At the r2SCAN+rVV10 level, the etch step (*Si)2(*SiBr)SiBr → the surface without it + SiBr2(g) (SiBr2 leaving, with its neighbour's Br) on Si(100)-(2×1), with one Br on each dimer atom (1.18 nm² cell) (remark: for the first to leave a perfect terrace; other bonds change too) shows a ΔZPE of reaction with the products at infinite separation of -0.11 eV.